Simulation summary

formula & case & theory & remark & ⁶⁷Zn quadrupolar coupling constant C_Q [MHz] & quadrupolar asymmetry parameter ηQ \\
\hline
amorphous InGaZnO4 (cooled at 3 K/ps) & Zn atom (neighbours O at 1.96, 1.96, 2.00, 2.14 and 2.34 Å; nearest metal Ga at 2.80 Å; 3.02 Å from the defect) at interstitial H (charge +1; as a hydroxyl; nearest metals Zn at 2.4 Å, In at 2.7 Å, Zn at 2.9 Å, Ga at 3.0 Å and Zn at 3.0 Å) & HSE06 on r2SCAN geometries & such values missed their lab check; a learned potential made the glass; includes a lasting rearrangement of the glass; the sign means little, as η is near 1 & -21.3 & 0.91 \\